Formula, Case, Method, Remark, "lg(k/s⁻¹) for the reaction starting from the adsorbed state, 250 °C"
bare Cu(111), "reaction HfCp(NMe2)3 → Hf(C5H5)(NMe2)2* + NMe2* (HfCp(NMe2)3 = (cyclopentadienyl)tris(dimethylamido)hafnium) at a full inhibitor layer of benzotriazole (bound by benzotriazole → C6H4N3* + ½ H2; 4.7 per nm²), less one molecule per cell,, 1.48 nm² cell, gas at 10 Pa", transition-state theory on optB88-vdW//r²SCAN+rVV10, "not checked against measurements; a surface atom is drawn up, over an unknown barrier; from a constrained structure, not a true saddle; the inhibitors move aside, over an unknown barrier; with estimated vibrations", -17.7